CaMn$_4$Al$_8$ (Immm), neutral aluminum vacancy (12-fold site), 26 atoms per supercell / mTASK / DOS within ~0.4 eV of E$_F$: 0.434 states/eV per atom / spin polarization near the Fermi level: -41.91 % / total spin moment m$_s$ of the cell: 26.2 μB / highest spin moment of any atom: 3.623 μB
V$_2$Ru$_3$Zn (P4/mmm), copper substitutional on ruthenium (next to 6 Ru and 8 V), substitution level 1/12 / PET-OMat-S (machine-learned potential) / ΔE$_{sub}$: 0.84 eV
Ca$_2$HgBr$_6$ (C2/m), two-dimensional crystal, 1L / r2SCAN+D3(BJ)-ATM / calculated band gap: 2.81 eV
In$_4$P$_3$Sb, (11-20)-cut slab, parent-cubic {110} orientation, thickness of about 11 Å, with replacement of the outermost antimony by bismuth / HSE06 / electron affinity: 3.79 eV